Calculated properties

[RPBE] diffusion of the pair of substitutional Mg and a vacancy on Si sites in bulk MnP-type NiSi (remark: not checked against measurements): migration energy barrier = 1.23 eV
[r²SCAN] iron monoaluminide(211) slab in Pm-3m, no. 221, 16.2 Å slab, relaxed in the 1×1 cell, a cut that shares one atomic plane's atoms between the two sides, with Al outermost on one side and Fe on the other, on the side cut with Fe outermost, for the Al atom 0.56 Å below the outermost atom (remark: a lower, probably false magnetic state was set aside): outward displacement from the ideal bulk position = 0.14 Å, lateral atomic relaxation from the bulk-truncated position = 0.13 Å, partial charge from Bader analysis = 1.50 e, closest Al-Fe contact = 2.444 Å
[DD-PBE0 on HSE06 geometries] m-zirconia, Al-on-Zr substitution next to a Ta-on-Zr substitution, charge +1, spin 1/2, about C1 symmetry, nucleus: O with 3 Zr at 2.04 to 2.18 Å, 2.98 Å from the atom with the most spin (remark: a lower, rearranged state exists): isotropic hyperfine parameter a for ¹⁷O = -2.81 MHz, anisotropic part b of the ¹⁷O hyperfine interaction (A∥ = a_iso + 2b) = -3.64 MHz, nuclear quadrupole coupling constant of ¹⁷O = -0.91 MHz, ∫(ρ↑ − ρ↓) dV over the atom's Voronoi cell = 0.020 electrons
[r²SCAN] InGaZnO4 in a low-density amorphous state at 5.53 g/cm³, In atom (neighbours O at 2.08, 2.13 and 2.26 Å; H at 1.69 Å; nearest metal Ga at 3.37 Å; 1.69 Å from the defect) at an O vacancy with one H 2.7 Å away (charge -1; as H on metal; the missing O was bonded to 2 In and 1 Zn; the metals nearest to the vacant site are Zn at 1.7 Å, In at 1.7 Å, In at 2.3 Å, Zn at 3.2 Å and In at 3.3 Å) (remark: not checked against measurements; a learned potential made the glass; metals trap two of the electrons, and in HSE06 such forms are almost never as stable as charge +1; without the cell's charged background, about 0.2 eV higher per unit of positive charge; with the core hole its sign may differ): initial-state chemical shift of the In 1s binding energy from its mean in the defect-free film = 0.27 eV, initial-state chemical shift of the In 1s XPS binding energy from the same atom's defect-free value = -0.43 eV
[transition-state theory on rev-vdW-DF2//r2SCAN+rVV10] clean cobalt (0001) surface, reaction TiCl3* → TiCl2* + Cl* (further dissociation; following TiCl4 → TiCl3* + Cl*; the grafted Ti is bonded to seven Co of the surface), 0.84 nm² surface cell (remark: not checked against measurements): log10 of k in 1/s for the activated step at a temperature of 100 °C = 7.1, log10 of k in 1/s for the activated step at a temperature of 200 °C = 8.3, log10 of k in 1/s for the activated step at a temperature of 300 °C = 9.0, log10 of k in 1/s for the activated step at a temperature of 400 °C = 9.6
[HSE06] monoclinic gallium oxide, N-on-O substitution next to the O vacancy, at O sites with 4 Ga neighbors (average 2.01 Å) and 3 Ga neighbors (average 1.87 Å), spin moment 1 μB in the +2 charge state and 0 μB in the +1 charge state, with the +1 charge state in a metastable structure (remark: such barriers missed their lab check, and real ones can be far lower): height of the crossing point above the initial-state minimum in the configuration coordinate diagram, electron capture at q = +2 = 0.16 eV, activation barrier for capture of an electron at charge +2, Marcus model = 0.15 eV
[r2SCAN on HSE06 geometries] gallium nitride, Li-on-Ga substitution next to an O-on-N substitution, charge 0, spin 1/2, about Cs symmetry, nucleus: Ga with 4 N at 1.92 to 1.96 Å, 1.94 Å from the atom with the most spin, mean of 2 alike: ⁶⁹Ga nuclear quadrupole coupling eQV_zz/h = 14.6 MHz, ∫(ρ↑ − ρ↓) dV over the atom's Voronoi cell = -0.007 electrons
[DD-PBE0 on HSE06 geometries] theta-alumina, Si-on-Al substitution next to a Si-on-Al substitution, charge +1, spin 1/2, on the Al site with 4 O at a mean 1.77 Å and the Al site with 4 O at a mean 1.77 Å, about Cs symmetry, nucleus: O with 3 Al at 1.75 to 1.86 Å, 3.1 Å from the atom with the most spin (remark: this charge is never the stable one): isotropic hyperfine parameter a for ¹⁷O = -22.1 MHz, anisotropic part b of the ¹⁷O hyperfine interaction (A∥ = a_iso + 2b) = -3.47 MHz, nuclear quadrupole coupling constant of ¹⁷O = 3.35 MHz, ∫(ρ↑ − ρ↓) dV over the atom's Voronoi cell = 0.039 electrons
[harmonic transition-state theory on optB88-vdW//rev-vdW-DF2] CH3CH2I* → C2H5* + I* on Rh(111) precovered with 9.9 CO/nm², surface cell area 1.01 nm² (remark: the same calculation in rev-vdW-DF2 missed its lab check on clean surfaces' barriers): log10 kf(200 °C) in s⁻¹ = 3.0, log10 kf(300 °C) in s⁻¹ = 4.6, log10 kf(400 °C) in s⁻¹ = 5.8, log10 of the reverse rate constant in s⁻¹ at 300 °C, per site at unit coverages = 4.4
[HSE06 ΔSCF] bilayer of a-HfO2 on top of a-Al2O3, O atom (bonded to 3 Hf at 2.04 to 2.26 Å; 4.1 Å from the defect's centre; 4.2 Å into the amorphous HfO2 from the interface) at an O vacancy (charge +2; 0.5 Å into the amorphous HfO2 from the interface) in a stack (remark: atoms' shifts narrowly missed their lab check; one small model of the interface; includes a wider rearrangement of the stack; atoms move off their sites): O 1s CLS vs. the same atom with the defect absent = 1.19 eV
[PBE0-D4//rev-vdW-DF2] the sublimation Ga2(C9H14N2)2(Me)2(s) → Ga2(C9H14N2)2(Me)2(g) (C9H14N2 has SMILES CC(C)(C)[N-]Cc1ccc[n-]1), molecular crystal, space group C2/c, 4 formula units per primitive cell, hypothetical packing copied from the Al analogue (remark: the same calculation in rev-vdW-DF2 missed its lab check on differences between like compounds): vibrationless sublimation energy Δ_subE at 0 K = 145.6 kJ/mol, molar enthalpy of sublimation at T = 298 K, taken as the electronic sublimation energy minus 2RT = 140.6 kJ/mol, D4 vdW part of the vibrationless sublimation energy = 140.6 kJ/mol
[HSE06-D3(BJ)//r2SCAN+rVV10] amorphous ZrF4, ligand transfer F* + AlCl(CH3)2 → Cl* + AlF(CH3)2, which hands Cl to a top Zr atom (originally bonded to 6 F), 1.39 nm² cell (remark: not checked against measurements; one site of one small amorphous model): ΔE of the deepest bound state found vs. the separated reactants = -1.76 eV, reaction energy from the most strongly bound state found to the separated products = 1.79 eV
[PBEsol] germanium, Bi on a lattice site next to H at an interstitial site, at the measured lattice, charge 0, C3v symmetry, local vibrational mode: the 2nd highest of 2, a bend or wag of H across its bond to Ge, 2-fold degenerate (remark: the cell may be too small): harmonic wavenumber for a supercell of 64 lattice sites with single-k-point sampling = 689 1/cm
[r²SCAN] Ti on Ru's site in amorphous Ru46W28N26, mean over sites (remark: not checked against measurements; a learned potential made the glass; other atoms move most in some hops; some hops don't start from their lowest state; some hops differ from the host atom's; only 2 sites gave a value; sites were chosen for an easy hop of the host's atom): vacancy-hop activation energy relative to Ru self-diffusion (migration barrier difference minus binding energy) = -1.06 eV
[r2SCAN ΔSCF] 4H-silicon carbide, B-on-C substitution next to a S-on-C substitution, 4H polytype, charge -1, on the C site with 4 Si at 1.88 to 1.90 Å and the C site with 4 Si at 1.89 Å, atom: B with 4 Si at 1.87 to 1.92 Å, part of the defect (remark: such values missed their lab check, which had only other elements): B 1s core-level shift with respect to B_Si in the -1 charge state = -3.63 eV, initial-state B 1s binding-energy shift with respect to the B_Si defect with charge -1 = -3.39 eV, final-state component of the B 1s CLS (vs. B_Si with q = -1) = -0.24 eV
[ωB97X-D3(BJ)] product complex of the gas-phase abstraction Al(N(CH3)2)3 + NH2 → Al(CH3NCH2)(N(CH3)2)2 + NH3, spin multiplicity 2: carbon–hydrogen distance for the bond that the reaction cleaves = 2.39 Å, Mayer bond index of the C-H bond that the reaction cleaves = 0.11, d(N–H) for the bond formed by the reaction = 1.02 Å, Mayer bond order of the N–H bond formed in the reaction = 0.91
[r2SCAN on HSE06 geometries] carbon in Fd-3m, no. 227, Co on a lattice site, charge -1, spin 1, about C3v symmetry, nucleus: C with 4 C at 1.52 to 1.55 Å, 3.91 Å from the atom with the most spin, mean of 6 alike (remark: in a test radical the isotropic part was over 25% off the all-electron value): carbon-13 contact hyperfine coupling = 14.3 MHz, dipolar ¹³C hyperfine coupling constant T (A∥ = a_iso + 2T) = 1.39 MHz
[optB86b-vdW on r2SCAN geometries] niobium carbide in Fm-3m, no. 225, Ir-on-C substitution, rich limits from the elemental reference phases or the onset of spontaneous vacancy formation, neglecting secondary compound phases (remark: not checked against measurements): dissolution energy of Ir from bulk Ir (Nb-rich) = 4.16 eV, dissolution energy of Ir from bulk Ir (C-rich) = 4.29 eV
[RPBE] O adatom on Os(0001) (remark: not checked against measurements): Eb of the adatom relative to the free atom (negative = bound) = -5.318 eV
[r2SCAN+rVV10] polar Pca2₁ phase of ZrO2 with 6.25 cat.% Mg and 12.5 cat.% Nb, zero external stress, one special quasi-random Zr26Nb4Mg2O64 cell, domain-wall-free switching with interchange of the spacer and polar layers: average relative displacement of anions and cations on polarization reversal = 0.552 Å, effective charge of an anion over its travel = -1.99 e
[r2SCAN+rVV10 on rev-vdW-DF2 geometries] pristine (111) facet of Ir, ordered monolayer of the amine C10H6F17N (R-NH2 → RNH2*, R = 1H,1H,2H,2H-perfluorodecyl), packing density 2.62 molecules/nm², 1 per supercell (remark: not checked against measurements; a thicker slab probably binds a little more strongly): energy change per molecule on reaction of the gas with the uncoated surface (negative if energy is released) = -2.35 eV
[PBEsol ΔSCF on r2SCAN+rVV10 geometries] unfunctionalized (0001) face of hexagonal La2O3, F atom (bonded to 3 La of the surface; F-surface La 2.46 to 2.59 Å) of reacted XeF2 (split into Xe (on La) and 2 × F (on La)), adsorbed at an areal density of 0.83/nm² (remark: not checked against measurements; other products may be lower; a little less sure, as it converged slowly): F 1s XPS chemical shift referenced to the F atom bonded to Xe in the free XeF2 molecule = -2.40 eV
[r²SCAN] indium zinc oxide (amorphous, 5 In per 1 Zn), O atom (bonded to 3 In; 2.68 Å from the defect) at interstitial H (charge -1; as H on metal; nearest metals In at 1.8 Å, In at 1.9 Å, In at 2.1 Å, Zn at 3.1 Å and In at 3.4 Å) (remark: not checked against measurements; a learned potential made the glass; the structure isn't a minimum in HSE06; usually not the lowest form at this charge; without the cell's charged background, about 0.2 eV higher per unit of positive charge; with the core hole its sign may differ): initial-state chemical shift of the O 1s binding energy from its mean in the defect-free film = -0.12 eV, initial-state chemical shift of the O 1s XPS binding energy from the same atom's defect-free value = -0.09 eV
[r2SCAN with semicore states] amorphous In-Ga-Zn oxide (In:Ga:Zn = 1:2:1), O atom (bonded to 2 In and 2 Zn at 2.00 to 2.30 Å), defect-free, quenched sample 6 (remark: such values missed their lab check; a learned potential made the glass): ¹⁷O quadrupolar coupling constant C_Q = 1.69 MHz
[r²SCAN] P replacing Si at the coincidence interface between Si-terminated NiSi2(111) and Si-terminated 3C-SiC(111), solute occupying an Si site 1.0 Å from the interface plane, one per 1.13 nm², surface cells matched 9:13, rotated by 13.9°, SiC strained 2.9% and 2.9% (remark: not checked against measurements; an idealized interface, with no sites tried inside the SiC): energy of the segregated solute minus that of the solute on a substitutional site in bulk NiSi2 = -0.58 eV
[r2SCAN ΔSCF on r2SCAN+rVV10 geometries] hydroxylated wurtzite ZnO(0001), with 5.6 bridging OH per nm², surface Zn atom (bonded to 4 O; 1.3 Å below the adsorbate-free surface's top heavy atom; one of 2 alike) beside the adsorbed product of the step O-SnMe3* + H2O → O-SnMe2(OH)* + CH4 (earlier: SnMe4 binds at O-H and loses Me as CH4), coverage 0.92 per nm² (remark: its lab check passed, but had no case like this; the slab has an unscreened polarization field; the slab's own field lowers the top's lines by roughly 0.2 eV against the substrate's; the product may have lower forms): EB(Zn 2p3/2) − EB(substrate Zn 2p3/2) = 0.41 eV, initial-state contribution to the Zn 2p3/2 core-level shift relative to the substrate peak = 0.31 eV
[PBEsol] NbOI2-structured monolayer TaOI2, nonpolar reference, fully relaxed (remark: not checked against measurements; it has no polar well): energy relative to the polar phase = 0.0 meV per 8-atom cell
[r²SCAN] amorphous In-Ga oxide (In:Ga = 1:5), O atom (bonded to 3 Ga; 3.74 Å from the defect) at interstitial H (charge +1; as a hydroxyl; nearest metals Ga at 2.3 Å, Ga at 2.5 Å, Ga at 2.6 Å, Ga at 2.7 Å and Ga at 2.9 Å) (remark: not checked against measurements; a learned potential made the glass; without the cell's charged background, about 0.2 eV higher per unit of positive charge; with the core hole its sign may differ): initial-state chemical shift of the O 1s binding energy from its mean in the defect-free film = 0.23 eV, initial-state chemical shift of the O 1s XPS binding energy from the same atom's defect-free value = 0.26 eV
[binary-encounter-Bethe (BEB) theory on G0W0 levels//ωB97X-D3(BJ)] gaseous MeCHO, name: acetaldehyde (remark: this method missed its lab check): peak electron-impact TICS = 6.66 Å²
[optB88-vdW//rev-vdW-DF2] the reaction Ru(cymene)(tmm)* → Ru(cyclo[C(CH(CH3)2)CHCHC(CH2)CHCH])(tmm)* + H* on Ru(0001) precovered with 5.0 O per nm², 1.59 nm² cell, cymene: p-cymene, tmm: trimethylenemethane (remark: the same calculation in rev-vdW-DF2 missed its lab check on clean surfaces' barriers; any barrier to entering the layer is left out): apparent activation energy relative to the gas-phase reactant = -0.92 eV
[r²SCAN] ordered Ga0.25Al0.75P in P-43m, no. 215, Ca-on-Ga substitution, chemically ordered alloy: unpaired electron number in the q = 0 state = 1, unpaired electron number in the q = -1 state = 0.0
[DD-PBE0 on HSE06 geometries] low quartz (silica), S-on-O substitution next to a Zr-on-Si substitution, charge +1, spin 1/2, about C1 symmetry, nucleus: S with 1 Si at 2.13 Å and 1 Zr at 2.75 Å, part of the defect and with the most spin (remark: the isotropic part lacks core polarization): isotropic ³³S hyperfine constant = 26.3 MHz, uniaxial hyperfine constant (A∥ − a)/2 of sulfur-33 = 85.1 MHz